First-principles data

Calculations on HfNi$_{8}$ [I4/mmm, #139] with DFT-r2SCAN yield a net magnetization of 0.38 μB/atom.
With AM05, we obtain for VTi5ZrN7 [R3m] a density of electronic states g(E) within roughly 0.4 eV on either side of the Fermi level of 0.455 states/eV per atom.
Calculations on BaNi$_{4}$InO$_{7}$ [F$\bar{4}$3m, #216] (up-up-down-down magnetic structure) with WC yield a maximum spin magnetic moment on a single atom of 1.239 μB and a magnetic energy difference E − E(FM start) of 59.09 meV per Ni atom.
With DFT-PBEsol, we obtain for Ni$_{2}$CuSn$_{4}$ [R$\bar{3}$m, #166] an E$_{form}$ of -0.22 eV atom⁻¹.
Calculations on SeOH$_{2}$ [Pca2$_{1}$, #29] (pressure: 1.5 GPa) with HSE06+D3 yield a volume of 11.8 Å³ per atom.
Calculations on Pt$_{2}$Pd$_{3}$Cu [P4/mmm, #123] (uniaxial strain ε = -0.8% along [100]) with PET-OMat-S (machine-learned potential) yield an energy relative to the unstrained structure of 0.469 meV/atom and a uniaxial stress (+ tensile, − compressive) of -1.301 GPa.
With PBEsol+DMFT, we obtain for Mn$_{2}$PdNi$_{6}$ [C2/m, #12] a max. long-lived d moment (PM state) of 3.602 μB and a largest instantaneous d-shell moment m$_{inst}$ of 3.747 μB.
Calculations on PbInAlF$_{6}$ [P312, #149] with MS2 (remark: doubtful: it includes the strain energy of another functional's geometry) yield an E$_{form}$ of -2.65 eV atom⁻¹.
Calculations on benitoite-type BaSi$_{4}$O$_{9}$ with M05-2X yield a calculated electronic band gap of 9.23 eV.
With DFT-PBEsol, we obtain for RbK2Cu3As2 [R-3m] an E$_{form}$ of -0.27 eV atom⁻¹.
With DFT (LDA), we obtain for MgZnSe2 [P-6m2] (+1% uniaxial strain along [0001]) a volume of 22.9 Å³ per atom.
With PBEsol+D3(BJ), we obtain for CBrN [Pmmn, #59] (-1.6% equibiaxial strain in (010)) a calculated electronic band gap of 5.53 eV.
Calculations on Co3GeSi [Cmcm] (-2.4% biaxial strain in the (001) plane) with DFT-PBEsol yield a net magnetization of 0.25 μB/atom.
With optPBE-vdW, we obtain for NbV$_{4}$Ir [F$\bar{4}$3m, #216] a volume of 14.4 Å³ per atom.
With DFT-PBEsol, we obtain for Rb$_{2}$AuCuSe$_{2}$ [C2/m, #12] a volume of 33.3 Å³ per atom.
With DFT-HSE06, we obtain for Rb3NbO4 [I-42m] a unit cell dimension a of 5.948 angstrom, a cell parameter along the c axis of 11.13 angstrom, a calculated density of 3.486 g/cc, a mean NN distance of 2.212 angstrom, a shortest bond length from Rb to its first coordination sphere of 2.780 angstrom and a largest Rb–ligand distance in the first coordination shell of 2.894 angstrom.